Calculated properties

Crystal; Space group; Case; Theory; Result
full-Heusler TiFe2Ge; -; temperature: 300, bands: hse06, carriers: electrons, doping: 19; AMSET without the carriers' screening of phonons (r²SCAN's bands fitted to HSE06's, with spin-orbit coupling); "share of polar phonons in the pure crystal's scattering of electrons at 300 K 71 %; rate at which polar phonons scatter electrons in the pure crystal at 300 K 23.1 per ps; Seebeck coefficient with 10¹⁹ electrons per cm³ at 300 K by AMSET -581 μV/K"
Mg2Sr2Sb3; C2/m; -; AMSET without the carriers' screening of phonons (r²SCAN's bands fitted to HSE06's, with spin-orbit coupling); "share of polar phonons in the pure crystal's scattering of electrons at 300 K 95 %; ratio of the best axis's peak power factor with electrons at 300 K by AMSET to the worst axis's at that doping 7.9; peak power factor with electrons at 300 K by AMSET along the best axis 9.6 μW/(cm K²); conductivity with 10¹⁹ electrons per cm³ at 300 K by AMSET 61 S/cm; mobility with 10¹⁹ electrons per cm³ at 300 K by AMSET 38 cm²/(V s)"
Cu3La3Sb4; I-43d; -; AMSET without the carriers' screening of phonons (r²SCAN's bands fitted to HSE06's, with spin-orbit coupling); "share of polar phonons in the pure crystal's scattering of electrons at 300 K 97 %; ratio of the best axis's peak power factor with electrons at 300 K by AMSET to the worst axis's at that doping 1.0; peak power factor with electrons at 300 K by AMSET along the best axis 26.4 μW/(cm K²); conductivity with 10¹⁹ electrons per cm³ at 300 K by AMSET 648 S/cm; mobility with 10¹⁹ electrons per cm³ at 300 K by AMSET 405 cm²/(V s)"
ZnSiSb2; I-42d; temperature: 300, bands: hse06, carriers: electrons, doping: 19; AMSET without the carriers' screening of phonons (r²SCAN's bands fitted to HSE06's, with spin-orbit coupling); "share of polar phonons in the pure crystal's scattering of electrons at 300 K 47 %; rate at which polar phonons scatter electrons in the pure crystal at 300 K 3.5 per ps; Seebeck coefficient with 10¹⁹ electrons per cm³ at 300 K by AMSET -273 μV/K"